Compound  Symmetry  Theory  p-type pinning energy relative to the VBM [eV]  n-type doping limit below the conduction band minimum [eV]  Lower of the two doping limits, each measured into the gap from its band edge [eV]
KBaSiTe₃  C2/m, no. 12  the study of doping limits (r2SCAN, against HSE06's band edges)  1.20  1.26  1.20